Computed values

r2SCAN+rVV10 run on bare W(110), reaction AlMe2(OiPr) → AlC4H10O* + CH3* (AlMe2(OiPr) = isopropoxodimethylaluminium) at a full inhibitor layer of aniline (bound by aniline → C6H6N* + ½ H2; 2.0 per nm²), 1.48 nm² cell (remark: not checked against measurements) finished: energy change of reaction from isolated reactants to adsorbed products = -1.87 eV